Simulation summary

When Y$_{2}$Sc$_{4}$Si$_{6}$O$_{21}$ in C2/m, no. 12 (temperature: 1000, phases: crystal) is calculated with r2SCAN meta-GGA, the crystal volume V at T = 1000 K from ab initio MD is 12.16 A^3/atom.
When LaMg$_{2}$NbN$_{4}$ in P3$_{1}$21, no. 152 (temperature: 1000, phases: crystal) is calculated with r2SCAN meta-GGA, the crystal volume V at T = 1000 K from ab initio MD is 14.97 A^3/atom.